Q: What does r²SCAN give for Sn_Hf-W_Hf in monoclinic hafnium oxide in P21/c (most stable geometry for each charge state) (remark: its two charges lie on unlike sites or axes; not checked against measurements)?
A: The (+/0) donor level above the valence band is 2.83 eV, the ∂(ε(+1/0) − E_VBM)/∂P is 11 meV/GPa and the pressure derivative of the (+1/0) level depth below the conduction-band minimum is -5 meV/GPa.

Task: estimate the ωB97M-V/SMD//B3LYP-D4 with 12 explicit outer waters and a learned potential's vibrations result for the aqueous conversion of [Y(C5H7O2)(OH)(H2O)5]⁺ (square antiprismatic, singlet, ligand bound by 2 carbonyl O) to [Y(C5H7O2)(OH)(H2O)5]⁺ (dodecahedral, singlet, ligand bound by 2 carbonyl O) (ligand, in any protonation state: acetylacetonate) (remark: not checked against measurements; unsure by about 10 kJ/mol).
Answer: Gibbs energy change under standard-state conditions at 25 °C 11.0 kJ mol⁻¹

Q: What does harmonic transition-state theory on RPBE//rev-vdW-DF2 give for the reaction HCOOH* → HCOO* + H* on Ru(0001) precovered with 1.3 hfac per nm² (1.59 nm² cell, hfac: hexafluoroacetylacetonate) (remark: an adsorbed state may be short-lived)?
A: The log10 k_fwd (s⁻¹) at 200 °C is 9.4, the log10 k_fwd (s⁻¹) at 300 °C is 10.1 and the log10 k_fwd (s⁻¹) at 400 °C is 10.6.

Task: estimate the r²SCAN result for an O atom (of a hydroxyl; neighbours Zn at 2.06 Å (which has 4 O), In at 2.08 Å (5 O), Zn at 2.26 Å (5 O); H at 1.039 Å; 1.04 Å from the defect) at an O vacancy holding two H (charge +2; as one H on metal and a hydroxyl; the missing O was bonded to 3 In and 1 Zn; nearest metals In at 2.0 Å, Zn at 2.3 Å, In at 2.4 Å, In at 2.8 Å and Zn at 2.8 Å) in amorphous multicomponent oxide with In, Ga and Zn cations in a mole ratio of 2:1:3 (remark: not checked against measurements; a learned potential made the glass; without the cell's charged background, about 0.2 eV higher per unit of positive charge; with the core hole its sign may differ).
Answer: initial-state O 1s core-level binding energy shift relative to the O average in the defect-free film 0.64 eV and ΔEB(O 1s, initial state) with respect to the same site in the defect-free cell 0.89 eV

Q: What does r2SCAN-D4/SMD//B3LYP-D4 give for the aqueous cleavage of the W-O bond of WO2(OH)-OWO2OH (a cluster model of WO3) by F⁻ (4 further explicit waters, etchant at 1 mol/L, a path on which the metal first binds the new group) (remark: this method missed its lab check; the change with temperature is unreliable; the metal has fewer neighbors than in many solids, so may react far more easily than its film; the metal may hold too few waters; ωB97M-V's barriers on metals are below measured ones; forms with a further bridge, which can be much lower, were left out)?
A: The log10 of the per-bond transition state theory rate in s⁻¹ at 80 °C in 1 M etchant is 7.0.

Q: What does PBEsol give for a 2-atom Cu nanocluster on the CH3-capped Si(111) surface, one CH3 per top Si atom (lowest total energy among the structures sampled, no cluster-surface reaction) (remark: the same calculation in r2SCAN+rVV10 missed its lab check; an atom lies within the surface; may include a change of the surface itself; the lowest form lies wholly beneath the top layer; a much lower form may have been missed; the flat form isn't level)?
A: The average adatom–adatom binding energy per atom of the cluster, isolated-adatom reference (positive = attractive) is 0.02 eV, the detachment energy of one atom to an isolated adatom is 0.04 eV, the energy per atom relative to the bulk metal is 1.44 eV and the average energy per atom needed to remove all atoms of the cluster from the surface to vacuum as free atoms is 2.64 eV.

Q: What does HSE06 on r2SCAN geometries give for hexagonal GaN (P63mc) with Ti substituting for 2.78% of the Ga atoms (1.2×10²¹ cm⁻³) (neutral dopant superlattice, lattice fixed at the undoped r2SCAN value, Cs site, without SOC) (remark: not checked against measurements; another form is close in energy, and other methods may prefer it; one dopant per cell can't show mixed charge states)?
A: The number of mobile carriers per dopant in the bands of the host is 0.00.

Q: What does rev-vdW-DF2 give for dissociation of adsorbed SiH4 into SiH3* and H* on Si-terminated WSi2(112) (tetragonal phase) bearing 4.8 CH3 per nm² (1.24 nm² surface supercell) (remark: not checked against measurements)?
A: The surface reaction energy ΔE, each adsorbate in its own cell is -0.29 eV.

Task: estimate the r2SCAN+rVV10 result for a periodically repeated stack of (100)-oriented TiO2 and SnO2 layers on a common anatase lattice (2 and 1 cation planes in turn, stress-free, space group Imma) (remark: not checked against measurements).
Answer: ECoN(Sn) 5.9, maximum Sn displacement from the ideal position 0.05 Å and maximum O displacement from the ideal position 0.08 Å

Task: estimate the rev-vdW-DF2 result for the surface reaction HCl(a) → Cl(a) + H(a) over Si-terminated PtSi(011) (cell axes b < a < c) precovered by Pt at 7.6 per nm² (1.58 nm² surface supercell) (remark: this method missed its lab check on clean surfaces' barriers; the layer has a lower arrangement that the search missed; the saddle has no imaginary mode on a rigid slab).
Answer: ETS relative to the gas-phase reactant -0.31 eV

Task: estimate the HSE06 on r2SCAN geometries result for an O atom (bonded to 1 In and 3 Zn; 2.78 Å from the defect) at interstitial H (charge -1; as H on metal; nearest metals Zn at 1.7 Å, In at 1.9 Å, Zn at 2.8 Å, Zn at 3.0 Å and Zn at 3.4 Å) in In-Zn-O in the amorphous phase (In:Zn at. ratio 2:1) (remark: such values missed their lab check; a learned potential made the glass; usually not the lowest form at this charge; includes a lasting rearrangement of the glass; the sign means little, as η is near 1).
Answer: C_Q (e²qQ/h) of ¹⁷O 1.85 MHz

Task: estimate the r²SCAN result for the point defect Ag_Te in alpha-tellurium dioxide.
Answer: r_min(Ag–O), charge state q = -3 2.36 Å and silver displacement from the lattice site in the -3 charge state 0.50 Å

Q: What does r²SCAN give for an O atom (bonded to 3 In; 3.19 Å from the defect) at interstitial H (charge -1; as H on metal; nearest metals In at 1.7 Å, In at 3.1 Å, In at 3.1 Å, In at 3.2 Å and In at 3.5 Å) in non-crystalline In2O3 (remark: such values missed their lab check; a learned potential made the glass; usually not the lowest form at this charge; includes a lasting rearrangement of the glass)?
A: The C_Q (e²qQ/h) of ¹⁷O is 4.05 MHz and the asymmetry ηQ of the quadrupole coupling tensor is 0.88.

Q: What does ωB97M-V/SMD//B3LYP-D4 with 12 explicit outer waters give for the [WO2F2(OH)2]²⁻, H⁺/[WOF2(OH)3]²⁻ couple in aqueous solution (remark: the method's mean absolute error on like measurements is 0.19 V; a structure keeps a stray imaginary mode)?
A: The E⁰ vs. standard hydrogen electrode is -0.34 V.

Task: estimate the HISS + one-dimensional multiphonon theory with HSE06 coupling result for the point defect Sb_La in A-type lanthanum oxide (overall spin moment 1 μB when the defect charge is +1, 0 μB when it is 0) (remark: one charge is never the lowest (negative U); the host also self-traps holes; depends on where the coupling is taken; such values missed their lab check badly, and real capture can be far faster).
Answer: hole trapping cross-section at 300 K, direct multiphonon mechanism, trap charge 0 before capture 1.2e-17 cm²

Task: estimate the ωB97M-V/C-PCM//B3LYP-D4 result for the wet-etch step in which aqueous OH⁻ breaks the Y-O bond of the Y2O3 cluster model Y(OH)F(H2O)-OY(OH)2(H2O) (3 additional explicit water molecules, 1 M etchant, hydrolysis) (remark: this method missed its lab check; the metal has fewer neighbors than in many solids, so may react far more easily than its film; the metal may hold too few waters; ωB97M-V's barriers on metals are below measured ones; forms with a further bridge, which can be much lower, were left out).
Answer: free energy of activation ΔG_act (25 °C, max. rise from reactants or any prior minimum) 33.6 kJ mol⁻¹ and log10 of the per-bond transition state theory rate in s⁻¹ at 25 °C in 1 M etchant 6.9

Q: What does r2SCAN+rVV10 give for a surface O atom (bonded to H and Si, and to Al of the adsorbate; donating an H bond to O; 0.1 Å below the adsorbate-free surface's top heavy atom) beside the adsorbed product of the step O-AlMe2* + N2H4 → O-AlMe(NHNH2)* + CH4 (earlier: AlMe3 monomer binds at O-H and loses Me as CH4) on α-cristobalite SiO2(101) surface with 4.9 single silanol groups per nm² (adsorbate coverage of 0.61 per nm²) (remark: the product may have lower forms)?
A: The bond length d(O-H) is 0.98 Å, the bond length d(O-Si) is 1.74 Å, the surface–adsorbate O–Al bond length is 1.90 Å and the d(H···O) of the donated H-bond is 1.92 Å.

Q: What does LAK on r2SCAN geometries give for cubic SrTiO3 (Pm-3m) with La at 3.7% of the Sr positions and a dopant density of 6.2 × 10²⁰ /cm³ (periodic dopants in charge state q = 0, undoped lattice parameters from r2SCAN, w/o SOC) (remark: not checked against measurements; forms that distort the whole host were lower)?
A: The ΔE_VBM (doped minus undoped, host cores aligned) is -0.036 eV, the retained spectral weight at the valence band maximum (VBM) is 100 %, the La character at the top of the valence band is 0.1 %, the conduction-band shift ΔEc relative to the undoped crystal, aligned at the host cores is 0.035 eV, the remaining spectral weight at the bottom of the conduction band is 100 % and the atom-projected weight of La at the conduction band edge EC is 0.1 %.

Q: What does LAK on r2SCAN geometries give for GaN (P63mc) with Sc on 2.78% of the Ga sites (1.2×10²¹ cm⁻³) (periodic array of neutral dopants, at the undoped r2SCAN lattice, no spin-orbit coupling) (remark: not checked against measurements)?
A: The relative conduction band velocity at EF assuming one electron per dopant (doped over undoped, with the dopant-array band-folding correction) is 0.99, the unfolded conduction band (CB) weight at the Fermi level for an electron density equal to the dopant density is 97 %, the proportion of conduction-band wavefunction weight on Sc sites at EF assuming one electron per dopant is 1.1 % and the projected weight of the undoped conduction band on the atom to be replaced, at the level one electron per dopant would reach is 1.0 %.

Q: What does r2SCAN+rVV10 give for the reaction PH3(g) + CH3* → PH2* + CH4(g) (exchange with a surface group; the molecule's H atom bonds to the surface group's C atom, and the rest of the molecule stays on the surface) at a surface Ga atom on (110)-oriented GaP surface, otherwise free of adsorbates (one P neighbour carrying H, 1.25 nm² slab cell)?
A: The ΔZPE‡ relative to the adsorbed pre-reaction complex is -0.09 eV, the zero-point vibrational energy (ZPVE) correction to the transition state energy with respect to the isolated reactants is -0.01 eV, the ΔZPE of adsorption prior to reaction is 0.08 eV and the ZPE contribution to ΔE_rxn (separated products relative to separated reactants) is 0.07 eV.

Q: What does B3LYP-D4/C-PCM give for the first activated complex formed when an aqueous OH⁻ ion breaks the silicon–nitrogen bond of the SiCN model compound SiF3-N(CH3)SiH3 (3 further explicit waters, etchant at 1 mol/L, associative path; at this point: Si-O forms and H transfer)?
A: The Si-N bond distance (bond to the leaving group) is 1.677 Å, the imaginary-mode frequency νi (magnitude) is 55 cm⁻¹, the forming Si–O bond distance is 2.601 Å and the forming bond–leaving group bond angle is 84 deg.

Task: estimate the rev-vdW-DF2 on r2SCAN+rVV10 geometries result for the reaction Hf-N + HCl → Hf-Cl + H-N of one molecule with one Hf-N bond in glassy Hf2Si2O5N2 (cleavage of one 2.01 Å bond chosen for a low-lying transition state, between an attacked Hf bonded to 3 O and 2 N and a leaving N bonded to 4 Hf at 96°, 103° and 151° to the cleaved bond) (remark: the same calculation in r2SCAN+rVV10 missed its lab check on reaction energies; a learned potential made the glass; other bonds change too; the search is unsure in glasses with a metal; the molecule falls apart with no barrier; the attacked bond doesn't fully break).
Answer: overall reaction energy from the free gas molecule and guest-free glass to the product (negative if downhill) -1.02 eV

Q: What does r2SCAN-D4/SMD//B3LYP-D4 give for the aqueous cleavage of the Si-Si bond of Si(SiH3)F2-SiH3 (a cluster model of silicon) by HF2⁻ (2 further explicit waters, etchant at 1 mol/L, associative path) (remark: this method missed its lab check; in ωB97M-V/SMD it lies below a neighboring minimum, so is no barrier from that side)?
A: The free energy of the Si–F bond-forming transition state TS1 relative to the isolated reactants at 25 °C is 19.6 kJ mol⁻¹ and the Gibbs free energy of the third transition state (Si–O bond formation with 3 H transfers) relative to the separated reactants at 25 °C is 43.0 kJ mol⁻¹.

Q: What does one-shot HSE06 on r2SCAN+rVV10 orbitals and geometries give for an isolated slab with 6 metal-atom layers built from bulk ferroelectric Pca21 ZrO2 in the (100) orientation (polar c axis, 1×2 surface cell (51 Å²), unpassivated, 2 Dy_Zr + 1 V_O per cell, Dy in the surface cation layer) (remark: not checked against measurements; the doped film is only metastable; the k-mesh can miss a band edge; 4f levels left out)?
A: The ionization potential (IP) at the face nearest the dopants is 7.31 eV, the ionization energy (IE) on the side opposite the dopants is 8.35 eV, the electron affinity (E_vac − EC), near-dopant face is 2.09 eV, the χ (surface far from the dopants) is 3.12 eV and the calculated band gap (counting any surface states) is 5.23 eV.